Computed values

HSE06 hybrid DFT gives the Ru_i defect in rhombohedral FOY (remark: a lower state may be missing; this method missed its lab check) a lowest stable charge of -2 e. DD-RSH-CAM predicts that the Ta_i defect in 4H-CSi (remark: a lower state may be missing; this method missed its lab check) has a lowest stable charge of -1 e. r2SCAN with HSE06 band edges predicts that the Si_i defect in LiNbO3-type LiO3Ta (remark: a lower state may be missing; a further charge may be stable) has a lowest stable charge of 1 e. DD-RSH-CAM predicts that the Ce_Zr defect in monoclinic O2Zr (P2_1/c) (remark: a charge may not be stable; not checked against measurements) has a lowest stable charge of -2 e.